First-principles data

Calculations on Ag7Zn3 (space group C2/m) (-2% biaxial strain in the (001) plane) with r²SCAN+D4 yield a density of states N(E) averaged over approximately E_F ± 0.2 eV of 0.235 states/eV per atom, a strain energy of 4.464 meV atom⁻¹ and an average in-plane stress (tensile positive) of -2.384 GPa. Calculations on Ag2 Hg1 S4 Si1 (space group Pmn21) (under biaxial strain of -1.5% in the (001) plane) with PBE0 yield a calculated minimum direct band gap of 2.433 eV and a median optical transition energy E_med of 7.437 eV.